* tetragonal YIr2GaSi(100) [P4/nmm, tetragonal], thickness t = 8.1 Å: GGA-PBEsol D(E) averaged from about 0.2 eV below to about 0.2 eV above EF 0.614 states/eV per atom
* rhombohedral Mg4Cu2Zn(0001) [R-3m, rhombohedral], thickness t = 21.1 Å: GGA-PBEsol D(E) averaged from about 0.2 eV below to about 0.2 eV above EF 0.355 states/eV per atom